r2SCAN meta-GGA run on monoclinic HfO2, Mn substituting for Hf, overall spin moment 4 μB when the defect charge is +1, 3 μB when it is 0 (remark: the spin is unsure; one charge would lose its carrier to a band; the host also self-traps holes; such energies were too low in their lab check) finished: vertical optical ionization energy, hole to the valence band, initial charge state +1 = 0.86 eV